Formula  Symmetry  Case  Method  Remark  Result
Ba3SrMg2Si4O14  Cm  holes  r²SCAN with spin–orbit coupling  The holes are so heavy that they may hop rather than move in bands, which the calculation assumes  S (600 K, doping 1e+18 cm⁻³) 825 μV/K; S (600 K, doping 1e+19 cm⁻³) 627 μV/K; S (600 K, doping 1e+20 cm⁻³) 428 μV/K; S (600 K, doping 1e+21 cm⁻³) 231 μV/K
SnBa2SbP  P21/m  mobile electrons  r²SCAN with spin–orbit coupling  The undoped crystal's own electrons and holes change the coefficient by 10 μV/K or more up to 10¹⁸ per cm³ at 300 K, up to 10¹⁹ at 600 K and up to 10²⁰ at 900 K, and the second set's often at heavier doping and lower temperature too. Those values hang on the gap, and on giving electrons and holes the same relaxation time. r2SCAN usually makes a gap too narrow. HSE06 gives these bands a gap of 0.23 eV  S (600 K, doping 1e+18 cm⁻³) -90 μV/K; S (600 K, doping 1e+19 cm⁻³) -119 μV/K; S (600 K, doping 1e+20 cm⁻³) -97 μV/K
In2SeS  P3m1  electrons  r²SCAN with spin–orbit coupling  The undoped crystal's own electrons and holes change the coefficient by 10 μV/K or more up to 10¹⁸ per cm³ at 900 K, and the second set's often at heavier doping and lower temperature too. Those values hang on the gap, and on giving electrons and holes the same relaxation time. r2SCAN usually makes a gap too narrow. HSE06 gives these bands a gap of 1.04 eV  S (600 K, doping 1e+18 cm⁻³) -408 μV/K; S (600 K, doping 1e+19 cm⁻³) -225 μV/K; S (600 K, doping 1e+20 cm⁻³) -129 μV/K
Ca2As  I4/mmm  electrons  r²SCAN with spin–orbit coupling  The undoped crystal's own electrons and holes change the coefficient by 10 μV/K or more up to 10²⁰ per cm³ at 300 K, up to 10²⁰ at 600 K and up to 10²¹ at 900 K, and the second set's often at heavier doping and lower temperature too. Those values hang on the overlap, and on giving electrons and holes the same relaxation time. r2SCAN can close a real gap. HSE06 gives these bands a gap of 0.39 eV  S (600 K, doping 1e+18 cm⁻³) -25 μV/K; S (600 K, doping 1e+19 cm⁻³) -26 μV/K; S (600 K, doping 1e+20 cm⁻³) -38 μV/K; S (600 K, doping 1e+21 cm⁻³) -49 μV/K